rhombohedral Hf3Zr2N5 in R-3m, No. 166, neutral vacant N site (Va_N) (next to 6 Hf), simulation box of 30 atoms | GGA-PBE | DOS within ~0.4 eV of E_F 0.324 states/eV per atom
CoNiAl2 in P2/m, Zn substituting for Ni, 1 in 8 | r²SCAN | DOS within ~0.4 eV of E_F 0.524 states/eV per atom | spin polarization around the Fermi energy -29.87 % | net spin magnetic moment per cell 7.854 Bohr magnetons | largest atomic spin magnetic moment 1.077 Bohr magnetons
monoclinic Hf2CN in P2/m, No. 10 | LDA | DOS within ~0.4 eV of E_F 0.227 states/eV per atom
monoclinic W3Ge2Si4 in C2/m, No. 12 | r²SCAN | DOS within ~0.4 eV of E_F 0.135 states/eV per atom
ZrWS3Se in P3m1, Fe substituting for W, 1 in 4 | rev-vdW-DF2 (remark: doubtful: the average over energy may be far from the value at the Fermi level itself, and can even change the other way) | DOS within ~0.4 eV of E_F 0.398 states/eV per atom
NaLiPt4 in F-43m, Pb substituting for Na, 1 in 4 | r²SCAN | DOS within ~0.4 eV of E_F 0.347 states/eV per atom
trigonal Ti4BNS2 in P-3m1, No. 164, C incorporated on the N sublattice (C_N), substitution level 1/4 | GGA-PBE | DOS within ~0.4 eV of E_F 0.311 states/eV per atom
trigonal NbSi3C4 in P3m1, No. 156, neutral vacant C site (Va_C) (site 1 of 4), simulation box of 32 atoms | GGA-PBEsol | DOS within ~0.4 eV of E_F 0.304 states/eV per atom